CH2CHCH2 on Si-precovered (2.6 nm⁻²), Si-terminated NiSi2(111), cell cross-section 1.15 nm^2 by RPBE//rev-vdW-DF2 (remark: the same calculation in rev-vdW-DF2 missed its lab check on clean surfaces) → formation energy referenced to gas-phase CH4 and H2 3.37 eV, change in adsorbate binding energy from the clean surface (positive = weakened, negative = strengthened) 0.21 eV